Calculated properties

Within r2SCAN meta-GGA, cubic CoAl (space group Pm-3m, no. 221) (in uniaxial strain normal to (100), lateral lattice held) (remark: run without spin, though a magnetic state lies lower at the highest stress; past the first instability in r2SCAN) is found to have a d_min(Co–Al) at peak stress (neighbor pairs of the unstrained lattice) of 2.98 Å and a longest Co-Al distance at maximum stress among pairs that are neighbours in the undeformed lattice of 2.98 Å.